DFT results

We ran DFT-r2SCAN on ordered Cs0.5Rb0.5NaCdO2 (space group Cm) and found that its avg. NN distance (Cs) is 2.786 angstrom and its avg. NN distance (Rb) is 2.802 angstrom.